Simulation summary

| Crystal | Symmetry | Functional | Remark | ΔE<sub>mix</sub> vs. Pm-3m MgSc and Pm-3m MgAg [meV atom⁻¹] |
|---|---|---|---|---|
| Mg<sub>4</sub>ScAg<sub>3</sub> | Im-3m, #229 | r2SCAN-L | doubtful: the cell and its end members may not have kept one structure | 112.0 |